Relaxed structures from a DFT study of randomly placed interstitial F atoms in Ta (Im-3m); 6.0 per 100 lattice sites

They can include metastable forms, forms that only their symmetry keeps from distorting, and reference structures, such as a clean host or a free molecule. Many lattices were held, and may come from another functional. Learned potentials proposed many of the starting structures, and made any amorphous part.

A periodic cell (12 F and 200 Ta atoms), relaxed in PBEsol with the lattice free:
212
Lattice="-3.3156 -6.5934 -13.251 3.3144 -13.1963 6.6304 -14.9298 -1.6529 4.9737" pbc="T T T"
Ta -5.011 -8.195 -11.681
Ta -6.678 -9.855 -9.961
Ta -3.713 -9.853 -9.983
Ta -6.604 -6.569 -9.965
Ta -3.352 -6.569 -9.99
Ta -1.656 -14.827 -8.319
Ta -5.072 -11.56 -8.332
Ta -1.627 -11.596 -8.315
Ta -11.577 -11.429 -8.257
Ta -14.983 -8.248 -8.287
Ta -5.047 -8.177 -8.312
Ta -4.969 -4.931 -8.297
Ta -8.287 -11.497 -8.212
Ta -11.577 -8.258 -8.226
Ta -8.259 -8.249 -8.222
Ta -3.32 -9.892 -7.076
Ta -3.235 -16.565 -6.676
Ta -3.28 -13.131 -6.691
Ta -13.194 -12.814 -6.662
Ta -16.602 -9.796 -6.727
Ta -3.297 -6.594 -6.663
Ta -6.685 -16.533 -6.611
F -5.034 -14.766 -6.634
Ta -9.928 -13.194 -6.57
Ta -6.694 -13.149 -6.597
Ta -6.656 -9.891 -6.635
Ta -13.207 -9.812 -6.628
Ta -9.934 -9.85 -6.568
Ta -13.283 -6.607 -6.644
Ta -9.937 -6.584 -6.602
Ta -6.625 -6.594 -6.611
F -16.597 -11.493 -5.249
Ta -1.558 -11.57 -5.083
Ta -8.287 -18.099 -4.995
Ta -4.918 -18.089 -4.985
Ta -1.635 -18.129 -4.996
Ta -1.633 -14.869 -5.033
Ta -14.95 -14.83 -4.952
Ta -5.089 -11.551 -5.002
F -3.32 -9.796 -5.023
Ta -14.948 -8.215 -4.999
Ta -11.597 -8.202 -4.971
Ta -8.267 -8.24 -4.975
Ta -4.994 -8.193 -5.013
Ta -1.628 -8.198 -5
Ta -8.308 -4.961 -4.989
Ta -4.979 -4.994 -5
Ta -1.678 -4.966 -4.97
Ta -11.532 -14.866 -4.883
Ta -8.307 -14.871 -4.912
Ta -14.568 -11.483 -4.918
Ta -11.528 -11.497 -4.928
Ta -8.303 -11.541 -4.945
Ta -5.013 -14.875 -4.586
Ta -3.286 -13.142 -3.702
Ta -0.037 -13.241 -3.371
Ta -9.936 -9.927 -3.353
Ta -13.321 -6.566 -3.357
Ta -6.58 -6.587 -3.388
Ta -9.955 -6.54 -3.402
Ta -10.331 -19.79 -3.292
F -8.263 -19.818 -3.298
Ta -6.201 -19.759 -3.295
Ta -13.295 -16.496 -3.333
Ta -9.964 -16.503 -3.287
Ta -3.275 -16.51 -3.292
Ta 0 -16.513 -3.337
Ta -13.211 -13.203 -3.276
Ta -9.929 -13.19 -3.288
Ta -6.676 -13.173 -3.268
Ta -13.252 -9.861 -3.307
Ta -6.585 -9.924 -3.329
Ta -0.04 -9.878 -3.335
Ta -16.579 -9.801 -3.345
Ta -16.609 -6.623 -3.338
Ta -3.284 -6.606 -3.336
Ta -3.36 -3.367 -3.285
Ta -6.665 -3.341 -3.301
Ta -6.664 -16.528 -3.233
Ta -3.3 -9.933 -2.96
Ta -14.952 -18.138 -1.671
Ta -14.94 -14.856 -1.718
Ta -11.608 -14.863 -1.694
Ta -1.655 -14.95 -1.671
F -3.28 -13.249 -1.652
Ta -14.945 -11.538 -1.711
Ta -11.596 -11.521 -1.666
Ta -7.931 -8.291 -1.715
Ta -4.921 -8.252 -1.679
Ta -14.968 -8.205 -1.662
Ta -12.025 -8.203 -1.668
Ta -14.958 -5.028 -1.704
Ta -11.57 -4.983 -1.679
Ta -8.278 -4.945 -1.723
Ta -4.941 -4.92 -1.712
Ta -1.65 -4.939 -1.681
Ta -1.666 -1.659 -1.678
Ta -11.687 -18.136 -1.648
Ta -8.308 -18.097 -1.59
Ta -4.925 -18.108 -1.601
Ta -8.294 -14.854 -1.633
Ta -5.064 -14.913 -1.609
Ta -1.607 -11.586 -1.624
Ta -8.266 -11.532 -1.647
Ta -5.052 -11.536 -1.588
F -9.976 -8.186 -1.64
Ta -1.647 -8.212 -1.625
Ta -6.56 -6.56 -0.353
Ta -13.304 -16.545 -0.059
Ta -13.35 -13.194 -0.094
Ta -9.896 -13.184 -0.064
Ta 0.04 -6.56 -0.056
Ta -0.01 -3.279 -0.064
Ta -13.312 -19.804 -0.022
Ta -0.053 -16.563 -0.034
Ta -9.939 -16.54 -0.031
Ta -6.666 -16.503 0.02
Ta -3.353 -16.532 0.022
Ta -0.11 -13.275 0.004
Ta -6.662 -13.188 0.035
Ta -13.362 -9.875 -0.008
Ta -9.931 -9.878 0.005
Ta -6.575 -9.89 0.03
Ta -3.349 -9.911 0.016
Ta 0.022 -9.887 -0.003
Ta -13.31 -6.55 0.027
Ta -9.9 -6.528 0.046
Ta -3.337 -6.531 -0.042
Ta -12.865 -3.327 0.013
Ta -9.896 -3.33 0.006
Ta -6.639 -3.302 0.006
Ta -3.332 -3.253 -0.028
Ta -3.439 -13.275 0.404
F -11.631 -13.221 1.344
F -1.64 -9.906 1.508
Ta -8.299 -18.143 1.627
Ta -11.618 -15.279 1.603
Ta -8.269 -11.503 1.647
Ta -11.61 -11.175 1.602
Ta -4.938 -4.871 1.644
Ta -1.729 -4.905 1.567
Ta -8.262 -1.708 1.631
Ta -4.947 -1.662 1.631
Ta -11.63 -18.174 1.662
Ta -1.711 -14.95 1.725
Ta -8.288 -14.871 1.651
Ta -5.036 -14.915 1.721
Ta 1.251 -14.908 1.669
Ta 1.604 -11.618 1.651
Ta -5.007 -11.506 1.748
Ta -8.311 -8.269 1.671
Ta -4.924 -8.271 1.682
Ta -14.944 -8.222 1.653
Ta -11.623 -8.223 1.66
Ta -1.675 -7.854 1.65
F -6.678 -6.584 1.7
Ta -14.93 -5.022 1.717
Ta -11.533 -4.981 1.706
Ta -8.309 -4.876 1.682
Ta -1.695 -11.942 1.778
Ta -6.615 -16.528 3.308
Ta -13.67 -13.227 3.321
Ta -13.293 -9.882 3.301
Ta -9.929 -9.895 3.31
Ta 0.066 -9.932 3.32
Ta -13.276 -6.606 3.323
Ta -9.932 -6.578 3.332
Ta -3.388 -6.527 3.308
Ta 0.044 -6.509 3.263
Ta -13.268 -3.31 3.307
Ta -9.935 -3.265 3.317
Ta -6.604 -3.28 3.337
Ta -13.325 -16.546 3.35
Ta -9.924 -16.53 3.355
Ta -3.382 -13.266 3.441
Ta -9.547 -13.218 3.358
Ta -6.622 -13.191 3.355
Ta -0.027 -13.244 3.393
Ta -6.613 -9.873 3.355
Ta -3.402 -9.911 3.38
F -11.615 -13.323 3.599
Ta -6.619 -6.599 3.746
Ta -1.648 -8.241 4.561
Ta -11.661 -8.265 4.903
Ta -11.598 -4.892 4.922
Ta -11.637 -14.921 5.006
Ta -8.162 -14.863 4.994
Ta -4.959 -14.866 5.039
Ta -1.685 -14.874 5.017
Ta -8.227 -11.569 4.998
Ta 1.675 -11.558 4.965
Ta -11.656 -11.545 4.979
Ta -1.662 -11.549 4.993
Ta -8.277 -8.282 4.983
Ta -4.961 -8.266 5.039
Ta -4.981 -11.542 5.052
Ta -13.244 -6.614 6.517
F -11.618 -16.506 6.576
Ta -9.952 -13.268 6.622
Ta 0.013 -13.168 6.622
Ta -13.265 -9.888 6.602
Ta -6.592 -13.215 6.676
Ta -3.291 -13.179 6.656
Ta -9.964 -10.319 6.654
Ta -6.619 -9.913 6.674
F -9.977 -8.271 6.653
Ta -8.282 -14.869 8.293
Ta -11.637 -14.826 8.336
Ta -11.681 -11.61 8.287
Ta -8.31 -11.586 8.287
Ta -10.005 -13.201 9.931
Ta -11.626 -14.829 11.549

A periodic cell (12 F and 200 Ta atoms), relaxed in PBEsol with the lattice free:
212
Lattice="-0.0053 -6.626 -13.2311 -13.2413 -6.6175 3.2982 -6.629 13.2435 -6.6138" pbc="T T T"
Ta -8.288 4.929 -18.126
Ta -16.494 0.036 -16.526
Ta -13.259 0.039 -16.522
Ta -7.076 0.047 -16.496
Ta -10.005 0.066 -16.521
Ta -13.268 3.318 -16.541
Ta -9.967 3.334 -16.514
Ta -6.647 3.314 -16.53
Ta -6.622 6.599 -16.531
F -5.021 -0.018 -16.066
Ta -14.872 -1.621 -14.851
Ta -11.613 -1.619 -14.856
Ta -18.163 1.662 -14.864
Ta -14.871 1.675 -14.89
Ta -11.623 1.689 -14.874
Ta -11.598 4.953 -14.881
Ta -8.292 4.951 -14.89
Ta -5.006 4.953 -14.885
F -6.887 -3.218 -14.837
Ta -18.172 -1.648 -14.845
Ta -8.403 -1.566 -14.806
Ta -8.361 1.702 -14.818
Ta -4.988 1.754 -14.792
Ta -4.887 -1.67 -14.697
Ta -16.532 3.279 -13.253
F -1.637 -6.678 -13.181
Ta -16.224 -6.6 -13.193
Ta -10.007 -6.573 -13.16
Ta -6.688 -6.574 -13.168
Ta -3.698 -6.64 -13.197
Ta -3.328 -3.373 -13.152
Ta -16.539 -3.259 -13.193
Ta -13.267 -3.277 -13.173
Ta -9.979 -3.251 -13.172
Ta -3.346 -0.067 -13.179
Ta -16.523 0.014 -13.238
Ta -13.256 0.025 -13.224
Ta -9.993 0.039 -13.185
Ta -13.246 3.312 -13.246
Ta -9.931 3.32 -13.226
Ta -6.642 3.33 -13.198
Ta -9.919 6.587 -13.229
Ta -6.636 6.59 -13.206
Ta -6.592 9.815 -13.211
Ta -6.695 0.031 -13.147
Ta -13.287 -6.624 -12.827
Ta -6.664 -3.296 -12.781
Ta -8.322 -8.273 -11.567
Ta -14.919 -1.632 -11.555
Ta -11.621 -1.629 -11.561
Ta -18.21 1.62 -11.588
Ta -4.986 1.641 -11.574
Ta -14.891 1.705 -11.616
Ta -11.592 1.681 -11.589
Ta -8.266 4.949 -11.573
Ta -14.884 4.972 -11.6
Ta -11.58 4.954 -11.59
Ta -4.97 4.972 -11.567
Ta -8.255 8.217 -11.568
Ta -14.923 -8.349 -11.491
Ta -11.587 -8.317 -11.508
Ta -5.047 -8.302 -11.527
Ta -8.359 -4.966 -11.479
Ta -5.017 -4.997 -11.459
Ta -14.918 -4.928 -11.458
Ta -11.594 -4.93 -11.501
Ta -1.653 -4.94 -11.496
Ta -1.667 -1.758 -11.519
Ta -4.976 -1.653 -11.507
Ta -8.344 -1.604 -11.5
Ta -8.287 1.67 -11.548
Ta -16.648 -3.294 -9.957
Ta -13.238 -3.322 -9.953
Ta -16.661 0.119 -10.026
Ta -13.236 0.101 -10.003
Ta -13.24 3.37 -9.97
Ta -13.232 -9.972 -9.907
Ta -9.924 -9.934 -9.918
Ta -13.232 -6.698 -9.877
Ta -3.327 -6.655 -9.917
Ta -9.95 -6.641 -9.888
Ta -6.657 -6.643 -9.885
Ta -3.307 -3.371 -9.856
Ta -9.994 -3.309 -9.911
Ta -6.658 -3.325 -9.869
Ta -3.365 -0.1 -9.858
Ta -9.963 0.019 -9.927
Ta -6.631 0.001 -9.894
Ta -16.529 3.313 -9.939
Ta -9.921 3.342 -9.945
Ta -6.603 3.304 -9.914
Ta -3.389 3.272 -9.91
Ta -13.235 6.607 -9.94
Ta -9.907 6.613 -9.944
Ta -6.632 6.609 -9.909
Ta -6.577 9.88 -9.866
Ta -15.117 -1.252 -8.493
Ta -11.619 -1.63 -8.365
Ta -11.588 1.761 -8.367
Ta -11.582 -8.348 -8.26
Ta -8.269 -8.299 -8.295
Ta -11.592 -5.072 -8.283
Ta -8.306 -5.045 -8.276
Ta -4.958 -5.04 -8.267
Ta -1.642 -5.045 -8.279
Ta -1.663 -1.796 -8.254
Ta -8.34 -1.691 -8.298
Ta -4.98 -1.704 -8.281
Ta -4.967 1.631 -8.296
Ta -18.229 1.658 -8.26
Ta -8.298 1.685 -8.321
Ta -14.929 1.754 -8.336
Ta -14.897 5.008 -8.294
Ta -11.59 5.02 -8.299
Ta -8.3 4.988 -8.32
Ta -4.964 4.974 -8.286
Ta -8.29 8.308 -8.282
Ta -14.982 -5.366 -8.242
Ta -18.147 4.91 -8.242
Ta -11.529 8.241 -8.235
F -14.677 -3.29 -8.042
F -13.532 -1.659 -6.999
Ta -10.049 0.036 -6.761
Ta -6.721 6.668 -6.777
Ta -6.587 -3.455 -6.728
Ta -10.066 -3.426 -6.715
Ta -3.29 -3.449 -6.664
Ta -6.647 0.01 -6.744
Ta -3.352 -0.039 -6.659
Ta -13.208 0.4 -6.661
Ta -3.295 3.249 -6.683
Ta -6.637 3.327 -6.692
Ta -9.975 3.404 -6.674
Ta -13.238 -10.007 -6.608
Ta -13.242 -6.754 -6.573
Ta -9.915 -6.714 -6.649
Ta -6.609 -6.687 -6.632
Ta -16.616 0.102 -6.624
Ta -16.544 3.355 -6.623
Ta -13.254 3.416 -6.649
Ta -16.522 6.633 -6.614
Ta -13.26 6.643 -6.63
Ta -9.952 6.684 -6.646
Ta -9.955 9.97 -6.613
Ta -6.628 9.99 -6.617
Ta -13.154 -3.69 -6.472
F -8.384 -0.008 -5.362
Ta -8.307 -2.081 -5.305
F -3.345 -1.792 -5.157
Ta -8.296 -5.134 -5.052
Ta -15.01 -1.587 -5.061
Ta -4.821 4.729 -5.12
Ta -11.543 -8.413 -4.994
Ta -14.987 -5.067 -4.963
Ta -11.516 -5.146 -4.978
Ta -4.911 -5.058 -5.001
Ta -11.514 -1.61 -5.008
Ta -5.37 -1.624 -4.97
Ta -4.953 1.627 -4.997
Ta -14.939 1.787 -5.005
Ta -11.576 1.812 -4.996
Ta -8.358 2.013 -4.978
Ta -18.122 4.971 -4.986
Ta -8.414 5.015 -5.04
Ta -11.628 5.052 -4.964
Ta -14.887 8.293 -4.978
Ta -11.623 8.325 -4.961
Ta -8.386 8.38 -4.982
Ta -4.865 8.622 -5.047
Ta -18.209 1.679 -4.946
Ta -14.88 5.017 -4.946
F -5.584 6.66 -4.944
Ta -1.309 -1.731 -4.846
Ta -1.727 1.622 -4.84
Ta -13.259 0.06 -3.721
Ta -6.571 3.396 -3.656
F -8.309 -3.37 -3.535
Ta -13.269 -2.957 -3.411
F -8.347 -1.057 -3.364
Ta -16.481 0.032 -3.387
Ta -13.197 -7.044 -3.34
Ta -9.935 -6.672 -3.315
Ta -6.246 -3.423 -3.252
Ta -3.31 3.294 -3.283
Ta -16.495 3.416 -3.321
Ta -13.256 3.392 -3.302
Ta -10.012 3.415 -3.289
Ta -19.438 6.635 -3.323
F -13.479 -5.008 -3.178
Ta -10.365 -3.375 -3.245
Ta -3.273 -3.391 -3.245
Ta -10.132 0.142 -3.228
Ta -6.549 0.149 -3.181
Ta -3.345 0.058 -3.19
Ta -14.974 -1.669 -1.674
Ta -1.625 -1.681 -1.674
F -13.206 0.229 -1.661
Ta -1.661 1.698 -1.699
Ta -14.921 1.764 -1.667
Ta -11.611 -5.007 -1.582
Ta -8.301 -5.04 -1.597
Ta -11.609 -1.598 -1.607
Ta -5.011 -1.633 -1.634
Ta -8.417 1.725 -1.577
Ta -4.941 1.675 -1.603
Ta -11.598 1.78 -1.611
Ta -8.341 -1.6 -1.318
Ta -13.183 -6.611 0.038
Ta -13.281 -3.278 0.01
Ta -9.961 -3.325 0.007
Ta -6.648 -3.325 0.01
Ta -11.537 -4.918 1.608

A periodic cell (12 F and 200 Ta atoms), relaxed in PBEsol with the lattice free:
212
Lattice="-0.0105 -6.6312 13.2243 -0.0204 -13.2821 -6.6218 16.5183 0.0256 -0.0003" pbc="T T T"
Ta 10.354 -13.254 -6.597
Ta 3.209 -13.212 -6.557
Ta 6.258 -13.213 -6.514
F 8.316 -13.075 -6.519
Ta 14.881 -11.575 -4.96
Ta 1.583 -11.521 -5.008
Ta 11.636 -11.566 -4.936
Ta 4.905 -11.487 -4.947
Ta 8.259 -11.509 -4.913
Ta 9.998 -13.265 -3.359
Ta 13.216 -13.25 -3.311
Ta -0.015 -13.228 -3.296
Ta 6.532 -13.214 -3.33
Ta 3.247 -12.811 -3.277
Ta 3.273 -9.883 -3.309
Ta 6.563 -9.863 -3.331
Ta 9.94 -9.901 -3.339
Ta 13.242 -9.94 -3.326
Ta 16.497 -9.917 -3.324
Ta -0.005 -6.656 -3.303
Ta 9.907 -6.63 -3.262
Ta 13.237 -6.638 -3.301
F 3.355 -14.872 -3.155
F 8.309 -13.28 -1.79
Ta 8.216 -15.341 -1.67
Ta 11.553 -14.935 -1.697
Ta 11.574 -11.601 -1.71
Ta 14.869 -11.595 -1.666
Ta 8.254 -11.219 -1.705
Ta 1.63 -8.291 -1.679
Ta 4.909 -8.294 -1.678
Ta 8.266 -8.294 -1.683
Ta 11.575 -8.289 -1.68
Ta 14.878 -8.29 -1.701
Ta 1.667 -4.986 -1.675
Ta 4.892 -4.952 -1.72
Ta 8.299 -4.962 -1.666
Ta 14.85 -4.97 -1.672
Ta 4.987 -14.935 -1.585
Ta 14.859 -14.843 -1.609
Ta 1.588 -11.551 -1.603
Ta 4.957 -11.553 -1.623
Ta 11.532 -4.964 -1.65
Ta 1.606 -14.87 -1.533
Ta 13.241 -9.994 -0.069
Ta -0.011 -6.722 -0.09
Ta 13.2 -6.63 -0.091
Ta -0.018 -16.561 0.027
Ta 3.296 -16.598 0.017
Ta 13.218 -16.509 -0.025
Ta -0.016 -13.257 0.034
Ta 3.29 -13.259 0.027
Ta 6.516 -13.288 0.045
Ta 9.933 -13.29 -0.049
Ta 13.218 -13.249 -0.033
Ta 3.265 -9.971 0.009
Ta 6.559 -9.954 0.011
Ta 9.931 -9.959 -0.028
Ta 16.498 -9.927 -0.026
Ta 6.606 -7.043 0.03
Ta 3.34 -6.694 -0.042
Ta 9.877 -6.612 -0.044
F 6.533 -4.982 -0.013
Ta 0.001 -3.281 -0.049
Ta 9.914 -3.285 0.021
Ta 13.177 -3.284 -0.019
Ta 3.296 -3.33 0.051
Ta 6.671 -2.934 0.089
Ta 11.572 -8.278 1.28
F 16.483 -4.988 1.344
Ta 8.176 -11.665 1.537
Ta 11.59 -11.635 1.542
Ta 8.206 -14.955 1.588
Ta 11.59 -14.903 1.61
Ta 14.878 -11.623 1.643
Ta 1.644 -8.364 1.619
Ta 14.81 -8.336 1.62
Ta 2.005 -5.08 1.594
Ta 11.523 -4.994 1.65
Ta 14.446 -4.956 1.622
Ta 1.569 -1.617 1.574
Ta 1.641 -14.938 1.652
Ta 4.925 -14.944 1.651
Ta 14.869 -14.869 1.673
Ta 4.912 -11.665 1.668
Ta 1.634 -11.639 1.664
Ta 4.92 -8.401 1.687
Ta 8.277 -8.352 1.665
Ta 4.95 -5.062 1.689
Ta 8.316 -4.991 1.719
Ta 11.631 -1.668 1.691
Ta 4.893 -1.604 1.74
Ta 14.872 -1.609 1.655
Ta 8.295 -1.644 1.763
Ta 9.874 -13.257 2.879
Ta 9.791 -10.178 3.119
Ta -0.019 -16.556 3.309
Ta 3.299 -16.609 3.29
Ta 6.604 -16.596 3.299
Ta 9.878 -16.499 3.331
Ta 13.231 -16.495 3.345
Ta 0.006 -13.279 3.312
Ta 3.289 -13.301 3.314
Ta 6.566 -13.329 3.276
Ta 13.216 -13.234 3.296
Ta 3.282 -10.01 3.287
Ta 6.599 -10.038 3.293
Ta 13.234 -10.029 3.297
Ta 16.49 -9.987 3.305
F 11.455 -8.533 3.343
Ta 16.497 -7.05 3.332
Ta 3.309 -6.732 3.334
Ta 6.6 -6.68 3.273
Ta 9.88 -6.572 3.279
Ta 13.265 -6.586 3.346
Ta 6.581 -3.373 3.311
Ta 9.933 -3.379 3.296
Ta 3.317 -3.666 3.391
Ta 13.199 -3.282 3.359
Ta 0.022 -2.931 3.384
F 0.031 -5.012 3.599
Ta 11.598 -18.149 4.949
Ta 4.946 -14.949 4.943
Ta 1.645 -11.655 4.945
Ta 4.947 -11.664 4.927
F 10.012 -9.016 4.912
Ta 4.946 -8.348 4.922
Ta 8.255 -5.042 4.928
Ta 1.618 -18.171 4.998
Ta 4.915 -18.215 4.954
Ta 8.276 -18.156 4.96
Ta 14.846 -18.181 4.98
Ta 8.183 -15.003 4.954
Ta 11.602 -14.957 4.978
Ta 1.646 -14.937 4.951
Ta 14.845 -14.892 4.956
F 9.897 -13.3 4.95
Ta 8.15 -11.679 4.957
Ta 11.641 -11.677 4.963
Ta 14.852 -11.634 4.96
Ta 1.644 -8.383 4.988
Ta 8.023 -8.26 4.956
Ta 14.843 -8.341 5.01
Ta 4.958 -5.059 4.994
Ta 11.583 -5.005 4.992
Ta 14.859 -4.937 5.014
Ta 1.674 -5.022 5.097
Ta 11.895 -8.11 5.374
Ta 13.245 -19.877 6.607
Ta 6.562 -16.572 6.597
Ta 9.926 -16.554 6.622
Ta 13.233 -16.558 6.617
Ta -0.012 -16.549 6.597
Ta 3.259 -16.527 6.595
Ta 0.005 -13.28 6.613
Ta 3.282 -13.27 6.589
Ta 6.573 -13.288 6.619
Ta 13.214 -13.285 6.628
Ta 13.261 -10.075 6.646
Ta -0.003 -10.006 6.628
Ta 3.24 -10.036 6.554
Ta 6.614 -10.017 6.568
Ta 3.27 -6.655 6.608
Ta 6.617 -6.623 6.603
Ta 6.599 -3.372 6.646
Ta 9.915 -3.326 6.598
Ta 9.853 -10.109 6.722
Ta -0.009 -6.682 6.654
Ta 9.866 -6.564 6.66
Ta 13.367 -6.496 6.712
Ta 9.86 -13.278 7.02
Ta 4.939 -8.371 7.841
Ta 1.624 -14.882 8.25
Ta 4.926 -14.872 8.243
Ta 14.88 -14.904 8.249
Ta 1.648 -8.399 8.212
Ta 5.004 -4.97 8.244
Ta 1.657 -4.929 8.221
Ta 8.19 -14.942 8.306
Ta 11.583 -14.926 8.322
Ta 1.615 -11.626 8.264
Ta 4.919 -11.605 8.273
Ta 11.583 -11.645 8.349
Ta 14.878 -11.622 8.29
Ta 11.531 -8.664 8.266
Ta 8.292 -8.313 8.256
Ta 14.837 -8.341 8.278
Ta 8.308 -4.939 8.291
Ta 14.842 -4.873 8.264
Ta 11.554 -4.534 8.302
Ta 8.202 -11.629 8.364
F 11.581 -6.592 8.466
Ta 3.264 -13.249 9.901
Ta 6.57 -13.229 9.923
Ta 3.198 -10.028 9.917
Ta 6.659 -9.993 9.927
Ta -0.013 -9.948 9.941
F 5.242 -8.12 9.879
Ta 3.656 -6.648 9.893
Ta 16.108 -6.612 9.91
Ta 6.778 -6.523 9.945
Ta 9.863 -10.002 9.969
Ta 13.23 -9.99 9.966
Ta 9.878 -6.599 9.991
Ta 13.241 -6.601 9.999
F 1.636 -6.439 9.958
Ta 8.311 -8.293 11.541
Ta 1.64 -8.335 11.633
Ta 11.589 -8.318 11.572
Ta 14.841 -8.291 11.601
Ta 4.855 -8.287 11.915
Ta 16.488 -6.602 13.217
